First-principles data

SrY2Ag2Al7 [C2/m], neutral Sr interstitial, 36-atom cell by HSE06 => average DOS within approximately ±0.4 eV of the Fermi level 0.280 states/eV per atom
La4In2O (100) [I4/mmm], 12.2 Å thin film by HSE03 => calculated bandgap energy 0.00 eV
Y2MnAsO8 [I-4m2] by PET-OMat-S (machine-learned potential) => bulk modulus 120 GPa
RuZn2Si (10-10) [P6_3/mmc], 3.4 Å thin film by PET-OMat-S (machine-learned potential) => E_surf 1.47 J/m2
ZnAl3 [C2/m], In_Zn defect, 1-in-9 replacement by HSE06 => substitution energy E_sub 0.43 eV
TaN (tantalum nitride) [P-62m], Bi_Ta defect (6-fold site), 1-in-18 replacement by PBEsol (remark: doubtful: two programs disagree under PBEsol) => substitution energy E_sub 7.41 eV
NaTlO2 [I4_1/amd], Mg_Na defect, 1-in-8 replacement by HSE06 => calculated largest energy gap near the Fermi level 1.021 eV, calculated energy of the lowest unoccupied state relative to the highest occupied state 0.000 eV
Y3Zr3TaN8 [R-3m], neutral Ta_Zr defect, 30-atom supercell by optB88-vdW => average DOS within approximately ±0.4 eV of the Fermi level 0.198 states/eV per atom
Hf2Zr2MoWIr2 [P-4m2] by PBEsol => average DOS within approximately ±0.4 eV of the Fermi level 0.774 states/eV per atom, formation energy referenced to the F-43m phases of HfZrMoIr and HfZrWIr 0.378 meV atom⁻¹
PuOF (plutonium oxyfluoride) [P4/nmm], (100) facet, 5.9 Å thin film by r2SCAN => IP 1.93 eV
Zr2TiSi2 (100) [P4/mbm], 6.8 Å thin film by HSE06 (remark: doubtful: it includes the strain energy of another functional's geometry) => E_surf 2.55 J/m2
BaRh4Sn6 (001) [I-42m], 9.6 Å thin film by vdW-DF3-opt2 (remark: doubtful: it includes the strain energy of another functional's geometry) => E_surf 1.07 J/m2
Nb3Ag [Fm-3m] by r2SCAN => ρ 9.006 g/cc, mean nearest-neighbor separation 2.850 Å, lattice parameter a 6.582 Å, avg. distance from Nb to its 8 NNs 2.850 Å, avg. distance from Ag to its 8 NNs 2.850 Å
Hf3Zr2Ti2N7 [C2/m], (100) surface, 9.8 Å film by HSE06 => calculated bandgap energy 0.00 eV
ZrTa2WC4 [R3m] by PBEsol => minimum optical phonon frequency ω_min at the Γ point (imaginary modes negative) 81.20 cm⁻¹
CdGa4Bi4S [R3m] by PET-OMAD-S (machine-learned potential) (remark: without LO-TO splitting) => highest optical phonon frequency at Γ 304 cm⁻¹